Simulation summary

formula, theory, remark, result
bilayer with W0.5Mo0.5Te2 on top of GaTe, r2SCAN+rVV10 with HSE06 band edges, this method failed a lab check: barrier for holes, valence-band offset (GaTe minus W0.5Mo0.5Te2) -0.733 eV
bilayer with MoSe2 on top of WSeTe, r2SCAN+rVV10 with HSE06 band edges, this method failed a lab check: barrier for holes, valence-band offset (WSeTe minus MoSe2) 0.872 eV
Bi2Te2Se on phosphorene, r2SCAN+rVV10 with HSE06 band edges, this method failed a lab check: barrier for holes, valence-band offset (phosphorene minus Bi2Te2Se) 0.277 eV
AlOCl on WTeSe, r2SCAN+rVV10 with HSE06 band edges, this method failed a lab check: barrier for holes, valence-band offset (WTeSe minus AlOCl) 3.51 eV
bilayer with MoSeS on top of PtSe2, r2SCAN+rVV10 with HSE06 band edges, this method failed a lab check: barrier for holes, valence-band offset (PtSe2 minus MoSeS) 0.423 eV
bilayer with SnSe2 on top of PtSe2, r2SCAN+rVV10 with HSE06 band edges, this method failed a lab check: barrier for holes, valence-band offset (PtSe2 minus SnSe2) 0.678 eV
bilayer with Cu2WS4 on top of BiOBr, r2SCAN+rVV10 with HSE06 band edges, this method failed a lab check: barrier for holes, valence-band offset (BiOBr minus Cu2WS4) -1.56 eV
bilayer with W0.5Mo0.5Te2 on top of PtSSe, r2SCAN+rVV10 with HSE06 band edges, this method failed a lab check: barrier for holes, valence-band offset (PtSSe minus W0.5Mo0.5Te2) -1.07 eV
bilayer with SrFI on top of PdSe2, r2SCAN+rVV10 with HSE06 band edges, this method failed a lab check: barrier for holes, valence-band offset (PdSe2 minus SrFI) 1.28 eV
bilayer with GeSe on top of InSe, r2SCAN+rVV10 with HSE06 band edges, this method failed a lab check: barrier for holes, valence-band offset (InSe minus GeSe) -1.45 eV
bilayer with ScOBr on top of SnSe2, r2SCAN+rVV10 with HSE06 band edges, this method failed a lab check: barrier for holes, valence-band offset (SnSe2 minus ScOBr) 1.61 eV
bilayer with HfNI on top of ZrNCl, r2SCAN+rVV10 with HSE06 band edges, this method failed a lab check: barrier for holes, valence-band offset (ZrNCl minus HfNI) -2.22 eV